DFT results

1. amorphous Al2O3 with 7.2 OH/nm², reaction O-H* + MoCl5 → O-MoCl4* + HCl at a full inhibitor layer of butyl(dimethylamino)dimethylsilane (bound by SiMe2(nBu)(NMe2) + H* → SiC6H15* + C2H7N; 2.7 per nm²), 1.11 nm² cell: optB88-vdW//r²SCAN+rVV10 (remark: not checked against measurements; one patch of a glass that a learned potential made; the slab has a lower form) reaction energy (from the separated reactants to the separated products) 1.54 eV
2. H-passivated Ge(001)-(2×1), reaction SiH2(g) + H* → SiH3* (insertion in a surface bond) at a surface Ge atom, 2.56 nm² cell: HSE06-D3(BJ)//r²SCAN+rVV10 (remark: not checked against measurements; a structure isn't fully relaxed) reaction energy (from the separated reactants to the product) -3.16 eV
3. bare Ru(0001) surface, reaction AlMe2(OiPr) → AlMe(OiPr)* + Me* (AlMe2(OiPr) = isopropoxodimethylaluminium) at a full inhibitor layer of bis(dimethylamino)dimethylsilane (bound by SiMe2(NMe2)2 → SiC6H17N2* + ½ H2; 1.9 per nm²), 1.57 nm² cell: rev-vdW-DF2//r²SCAN+rVV10 (remark: not checked against measurements; the inhibitors move aside, over an unknown barrier) reaction energy (from the separated reactants to the adsorbed products) -0.83 eV
4. CCHCH2CHC* → CCHCHCHC* + H* on Ir(111): r²SCAN+rVV10//rev-vdW-DF2 (remark: not checked against measurements) reaction energy (each species adsorbed separately) 0.12 eV